WSi2 (tungsten disilicide) [I4/mmm], Ca on the Si site, rich limits set by the pure elements or spontaneous vacancies, ignoring other compounds by PBEsol on r²SCAN geometries (remark: not checked against measurements; may not be converged with the cell's size) → solution energy of Ca under W-rich conditions, relative to bulk Ca 3.18 eV, solution energy of Ca under Si-rich conditions, relative to bulk Ca 3.85 eV
Mo2C (dimolybdenum carbide) [Pbcn], Au on the C site, rich limits set by the pure elements or spontaneous vacancies, ignoring other compounds by PBEsol on r²SCAN geometries (remark: not checked against measurements) → solution energy of Au under Mo-rich conditions, relative to bulk Au 6.30 eV, solution energy of Au under C-rich conditions, relative to bulk Au 6.91 eV
interstitial W in amorphous Cu50Zr50, relaxed from the largest voids, mean over sites by r²SCAN (remark: not checked against measurements; a learned potential made the glass) → heat of solution relative to bulk W 1.25 eV
Zr (zirconium) [P6_3/mmc], Zn interstitial by r²SCAN (remark: not checked against measurements) → heat of solution of Zn from bulk zinc 1.66 eV
Ni2Si (dinickel silicide) [Pnma], Ru on the Ni site, the lowest of the inequivalent sites by optB86b-vdW on r²SCAN geometries (remark: not checked against measurements) → defect formation energy of dissolved Ru, chemical potentials fixed by bulk Ru and bulk Ni 0.13 eV
TiSi2 [Cmcm], N trapped at a vacancy of Ti, N next to 3 Si and 1 Ti, including the vacancy's formation, N taken from NH3 with release of H2, removed Ti referred to the pure element by r²SCAN (remark: not checked against measurements) → E_sol (no ZPE) 3.97 eV, ZPE-corrected solution energy 3.57 eV
interstitial Ir in amorphous Si4O5N2, charge 0, mean over cells' lowest sites by DD-PBE0 on r²SCAN geometries (remark: not checked against measurements; a learned potential made the glass) → solution energy relative to a free Ir atom -3.84 eV
IrSi (iridium monosilicide) [Pnma], Ni on the Si site, rich limits set by the pure elements or spontaneous vacancies, ignoring other compounds by optB86b-vdW on r²SCAN geometries (remark: not checked against measurements) → solution energy of Ni under Ir-rich conditions, relative to bulk Ni 1.37 eV, solution energy of Ni under Si-rich conditions, relative to bulk Ni 2.66 eV
NbB2 (niobium diboride) [P6/mmm], Sc on the Nb site by PBEsol on r²SCAN geometries (remark: not checked against measurements) → defect formation energy of dissolved Sc, chemical potentials fixed by bulk Sc and bulk Nb -1.36 eV
interstitial Ir in amorphous HfAl2O5, charge 0, mean over cells' lowest sites by PBEsol on r²SCAN geometries (remark: not checked against measurements; a learned potential made the glass; the glass settled further in some cells) → heat of solution relative to bulk Ir 4.13 eV, solution energy relative to a free Ir atom -4.24 eV
MoP [P-6m2], Bi on P's site, rich limits set by the pure elements or spontaneous vacancies, ignoring other compounds by r²SCAN (remark: not checked against measurements) → solution energy of Bi under Mo-rich conditions, relative to bulk Bi 3.29 eV, solution energy of Bi under P-rich conditions, relative to bulk Bi 4.70 eV
interstitial metal atom, Ti, in a-SiN:H with hydrogen concentration of 20 at.%, charge +2, Fermi level at mid-gap, mean over cells' lowest sites by r²SCAN+rVV10 on r²SCAN geometries (remark: not checked against measurements; the glass is a bond-switching model) → heat of solution relative to bulk Ti 0.58 eV, solution energy relative to a free Ti atom -4.30 eV